DFT results

| formula | system | theory | remark | result |
|---|---|---|---|---|
| a 2-atom Sb cluster on hydroxylated α-Al2O3(0001), with 15.3 bridging OH per nm² | lowest flat-lying form | r2SCAN+rVV10 | the flat form isn't level | shortest Sb-Sb distance within the cluster 2.50 Å; shortest distance to a surface O atom 2.58 Å; net Bader charge on the cluster 0.01 e; net Hirshfeld spin moment on the cluster 0.0 μB; adhesion energy against the free cluster frozen in this shape (positive if bound) 0.60 eV |
| supported Sb_4 cluster on bare ZrN(100) | most stable isomer lying flat on the surface | r2SCAN+rVV10 | - | shortest Sb-Sb distance within the cluster 2.84 Å; shortest distance to a surface Zr atom 3.12 Å; net Bader charge on the cluster -1.71 e; net Hirshfeld spin moment on the cluster 0.0 μB; adhesion energy against the free cluster frozen in this shape (positive if bound) 6.48 eV |
| a 6-atom Sb cluster on 4H-SiC(0001), with one H on each top Si atom | lowest flat-lying form | r2SCAN+rVV10 | the flat form isn't level | shortest Sb-Sb distance within the cluster 2.67 Å; shortest distance to a surface H atom 3.11 Å; net Bader charge on the cluster 0.07 e; net Hirshfeld spin moment on the cluster 0.1 μB; adhesion energy against the free cluster frozen in this shape (positive if bound) 0.78 eV |
| Sb 3-atom cluster on dimerized Si(100)-(2×1) carrying a single H on every dimer atom | most stable structure that is 3D or stands on the surface | r2SCAN+rVV10 | - | shortest Sb-Sb distance within the cluster 2.70 Å; shortest distance to a surface H atom 2.89 Å; net Bader charge on the cluster 0.08 e; net Hirshfeld spin moment on the cluster 0.7 μB; adhesion energy against the free cluster frozen in this shape (positive if bound) 0.44 eV |